DFT results

crystal  symmetry  case  theory  unit-cell parameter a [Å]  c [Å]  average distance from the dopant site to its 4 nearest neighbors [Å]  relative change in mean atomic volume [%]
Zn2GaAl3O8  R-3m  Li substituting for Zn, 1 in 4  PBEsol  5.727  14.28  1.965  -0.526